Calculated properties

A Li-on-Al substitution in alpha-alumina (space group R-3c) (N↑ − N↓ equivalent to 0 μB at q = 0 and 1 μB at q = -1) was studied in DFT-r2SCAN (remark: the spin is unsure; less sure for a partly filled level; this method missed its lab check), where its E(0/-) - E_VBM equals 0.04 eV and its E_CBM - E(0/-) equals 7.11 eV.

The complex formed by the O self-interstitial and a W-on-Hf substitution in HZO (space group Pc) (polar orthorhombic phase, Hf and Zr in alternate (001) planes, charge +1, spin 1/2, about C1 symmetry, nucleus: O with 1 W at 2.04 Å, 2 Zr at 2.15 to 2.34 Å and 1 Hf at 2.49 Å, 2.57 Å from the atom with the most spin) was studied in DFT-HSE06 (remark: this charge is never the stable one), where its ¹⁷O principal hyperfine coupling constant (smallest in magnitude) equals 0.05 MHz, its ¹⁷O A-tensor eigenvalue of intermediate magnitude equals -0.43 MHz, its oxygen-17 hyperfine interaction tensor eigenvalue farthest from zero equals -9.27 MHz and its core correction A_1c to the ¹⁷O Fermi-contact hyperfine coupling equals 1.98 MHz.